First-principles data

hybrid DFT (HSE06) predicts that monoclinic GaAl(H2S)BrCl5·H2O [P21, monoclinic] has a theoretical Eg (direct) of 5.49 eV. hybrid DFT (HSE06) gives trigonal YGeAsO6 [P312, trigonal] a theoretical Eg (direct) of 6.26 eV. hybrid DFT (HSE06) gives Ga4Te3Se3 [P1] a theoretical Eg (direct) of 2.00 eV. hybrid DFT (HSE06) predicts that LaBN2 [Cmc21] has a theoretical Eg (direct) of 3.23 eV. hybrid DFT (HSE06) predicts that cubic FrPaO3 [Pm-3m, cubic] has a theoretical Eg (direct) of 4.65 eV. hybrid DFT (HSE06) gives CaPo [Fm-3m] a theoretical Eg (direct) of 2.48 eV. HSE06+D3 gives trigonal Cu6Ge2HI7 [P3m1, trigonal] a theoretical Eg (direct) of 0.92 eV, a theoretical electronic band gap Eg with SOC included of 0.65 eV, a mass per unit volume of 5.87 g/cm^3 and a formation energy with respect to competing phases of 44 meV/atom. hybrid DFT (HSE06) gives tetragonal ZnGa2GeAs4 [I-42m, tetragonal] a theoretical Eg (direct) of 1.18 eV. hybrid DFT (HSE06) gives TmOsH5 [Cmcm] (remark: 4f levels left out) a theoretical Eg (direct) of 2.65 eV. HSEsol gives triclinic Cd2ZnGaSi2As5Se [P1, triclinic] a theoretical Eg (direct) of 1.79 eV and a mass per unit volume of 5.21 g/cm^3. hybrid DFT (HSE06) predicts that ZrMo6S8 [P-1] has a theoretical Eg (direct) of 1.07 eV and a theoretical electronic band gap Eg with SOC included of 0.91 eV. hybrid DFT (HSE06) predicts that tetragonal RbBa2Zr2N4F [I4/mmm, tetragonal] has a theoretical Eg (direct) of 2.18 eV.